Cu₂Zr₂GeSiSb₂ (P4̄m2); DFT (LDA) (remark: doubtful: it includes the strain energy of another functional's geometry); energy of formation -0.45 eV per atom
CsNO₂ (Amm2); DFT-PBEsol (remark: doubtful); hole mass (harmonic mean over directions) 2.438 m_e
MoNb₂ (Cmcm); rev-vdW-DF2; volume 17.0 Å³ per atom
VCr₃CN (Imm2); DFT (r2SCAN); lowest optical phonon at the zone centre (negative if imaginary) 101.2 cm⁻¹